crystal & space group & system & functional & remark & result \\
\hline
TiAlN$_{2}$ & #141 & interstitial He ($\mathrm{He_{i}}$) diffusion & r2SCAN & not checked against measurements & 3D migration energy barrier E$_{m}$ without zero-point correction 0.35 eV; 3D migration energy barrier E$_{m}$ with zero-point correction 0.32 eV \\
Ta & P42/mnm & C migration by the interstitial mechanism & r2SCAN+rVV10 on rescaled r2SCAN geometries & the same calculation in r2SCAN missed its lab check on diffusivities & 3D migration energy barrier E$_{m}$ without zero-point correction 1.08 eV; activation energy for three-dimensional migration including r2SCAN zero-point energy 1.06 eV \\
platinum & #225 & interstitial Ar ($\mathrm{Ar_{i}}$) diffusion, stable configuration: substitutional Ar on the Pt sublattice plus the ejected Pt atom & PBEsol on rescaled r2SCAN geometries & not checked against measurements; run without spin, though r2SCAN would give the crystal moments; the small cell strains the interstitial, raising its energy; the small cell strains the saddle, raising its energy; the barrier differs much at the rougher settings that chose the path; reaching this path from the most stable site may cost more & 3D migration energy barrier E$_{m}$ without zero-point correction 0.49 eV; activation energy for three-dimensional migration including r2SCAN zero-point energy 0.48 eV \\
CoAl & Pm-3m & He migration by the interstitial mechanism & r2SCAN & not checked against measurements; run without spin, though r2SCAN would give the crystal moments; the barrier differs much at the rougher settings that chose the path & 3D migration energy barrier E$_{m}$ without zero-point correction 0.28 eV; 3D migration energy barrier E$_{m}$ with zero-point correction 0.27 eV \\
trinickel silicide & #221 & interstitial S ($\mathrm{S_{i}}$) diffusion & RPBE on rescaled r2SCAN geometries & not checked against measurements; the small cell strains the interstitial, raising its energy; the small cell strains the saddle, raising its energy; one hop wasn't confirmed by a DFT saddle, so a barrier may be higher & 3D migration energy barrier E$_{m}$ without zero-point correction 0.42 eV; activation energy for three-dimensional migration including r2SCAN zero-point energy 0.41 eV \\
osmium & #194 & interstitial F ($\mathrm{F_{i}}$) diffusion & r2SCAN+rVV10 on rescaled r2SCAN geometries & not checked against measurements; reaching this path from the most stable site may cost more & 3D migration energy barrier E$_{m}$ without zero-point correction 1.46 eV; activation energy for three-dimensional migration including r2SCAN zero-point energy 1.43 eV \\
tantalum diboride & #191 & interstitial C ($\mathrm{C_{i}}$) diffusion & RPBE on rescaled r2SCAN geometries & not checked against measurements; the real crystal is probably full of vacancies, unlike this ideal one & 3D migration energy barrier E$_{m}$ without zero-point correction 0.83 eV; activation energy for three-dimensional migration including r2SCAN zero-point energy 0.78 eV \\
platinum dialuminide & #225 & interstitial Br ($\mathrm{Br_{i}}$) diffusion, stable configuration: substitutional Br on the Pt sublattice plus the ejected Pt atom & r2SCAN+rVV10 on rescaled r2SCAN geometries & not checked against measurements; the lowest interstitial has a host atom off its site, which may take a high barrier to reach; in the undisturbed crystal it would dissolve less, bind to vacancies much more strongly and perhaps move faster; reaching this path from the most stable site may cost more & 3D migration energy barrier E$_{m}$ without zero-point correction 2.76 eV; activation energy for three-dimensional migration including r2SCAN zero-point energy 2.76 eV \\